First-principles data

4H-SiC, P63mc symmetry prior to optimization by revPBE+D3(BJ) (remark: doubtful: it includes the strain energy of another functional's geometry) -> relative total energy (R3m phase taken as zero) -0.47 meV per atom